Calculated properties

orthorhombic CdRhMg (Cmcm, no. 63) by LDA -> formation energy -0.29 eV atom⁻¹
trigonal PuRbCl6 (P-31c, no. 163) by r2SCAN+U -> formation energy -1.81 eV atom⁻¹
tetragonal Nb2InZnBa4O12 (P4/mmm, no. 123) by r²SCAN -> formation energy -2.77 eV atom⁻¹
tetragonal Ga4Ta2Hf (I4/mmm, no. 139) by r²SCAN -> formation energy -0.35 eV atom⁻¹